Calculated properties

BiK₂H (space group Cmcm) by G₀W₀@r2SCAN (with r2SCAN's spin-orbit coupling added) => calculated lowest direct G₀W₀ quasiparticle gap including SOC 1.66 eV, calculated difference between the direct and fundamental band gaps (G0W0+SOC) 0.00 eV
mercury(II) metavanadate (HgV₂O₆) (space group C2/m) by G₀W₀@r2SCAN (with r2SCAN's spin-orbit coupling added) => calculated lowest direct G₀W₀ quasiparticle gap including SOC 3.56 eV, calculated difference between the direct and fundamental band gaps (G0W0+SOC) 0.20 eV